Computed values

acetic acid adsorbed on bare anatase TiO2(001), associative (non-dissociative) adsorption at 0.78 nm⁻² by HSE06-D3//r²SCAN+rVV10 (remark: the real surface's reconstruction is left out; the surface is metastable, as it has a lower form; at best metastable, as a reacted form is lower in r2SCAN+rVV10; a bond of the surface opens) → adsorption energy (negative if bound) -2.28 eV
atomic F adsorbed on Ru/Si-terminated CsCl-type RuSi(110) precovered with 4.1 F per nm², surface cell area 0.97 nm² by rev-vdW-DF2 (remark: this method missed its lab check on clean surfaces) → adsorption energy E_ads (negative = bound) -4.53 eV, ΔΔE_ads vs. clean surface (positive = weaker binding) 0.18 eV